Simulation summary

Crystal; Space group; System; Functional; Result
w-AlN; -; scandium-calcium pair (Sc_Al–Ca_Al), charge 0, spin 1/2, about C1 symmetry, nucleus: Ca with 4 N at 2.18 to 2.23 Å, part of the defect, 2.23 Å from the atom with the most spin; HSE06; "⁴³Ca quadrupolar coupling constant CQ -3.84 MHz; nuclear quadrupole coupling asymmetry η 0.31; spin-up minus spin-down electron count in the atom's Voronoi cell 0.047 electrons; s-orbital spin population in the atom's PAW sphere 0.004 electrons; p-projected spin magnetization within the atom's PAW sphere 0.014 electrons; d-orbital spin population in the atom's PAW sphere 0.031 electrons"
alpha-Al2O3; R-3c; germanium-calcium pair (Ge_Al–Ca_Al), charge +2, spin 1, about C1 symmetry, nucleus: Ca with 6 O at 2.07 to 2.35 Å, part of the defect, 4.13 Å from the atom with the most spin; PBEsol on HSE06 geometries; "⁴³Ca quadrupolar coupling constant CQ 4.04 MHz; spin-up minus spin-down electron count in the atom's Voronoi cell 0.031 electrons"
monoclinic HfO2; -; tungsten-calcium pair (W_Hf–Ca_Hf), charge -1, spin 1/2, about C1 symmetry, nucleus: Ca with 7 O at 2.20 to 2.41 Å, part of the defect, 3.28 Å from the atom with the most spin; r2SCAN on HSE06 geometries; "⁴³Ca quadrupolar coupling constant CQ -1.90 MHz; spin-up minus spin-down electron count in the atom's Voronoi cell 0.001 electrons"
cubic Y2O3; Ia-3; Ca on Y's site next to N on O's site, charge +2, spin 1, on the Y site with 6 O at a mean 2.28 Å, about C1 symmetry, nucleus: Ca with 5 O at 2.22 to 2.39 Å and 1 N at 2.45 Å, part of the defect, 2.45 Å from the atom with the most spin; DD-PBE0 on HSE06 geometries; "⁴³Ca quadrupolar coupling constant CQ -6.17 MHz; spin-up minus spin-down electron count in the atom's Voronoi cell 0.021 electrons"
beta-Ga2O3; C2/m; Ca on Ga's site, charge 0, spin 1/2, on the Ga site with 6 O at a mean 2.00 Å, about C1 symmetry, nucleus: Ca with 6 O at 2.14 to 2.32 Å, part of the defect, 2.32 Å from the atom with the most spin; PBEsol on HSE06 geometries; "⁴³Ca quadrupolar coupling constant CQ -3.29 MHz; spin-up minus spin-down electron count in the atom's Voronoi cell -0.003 electrons"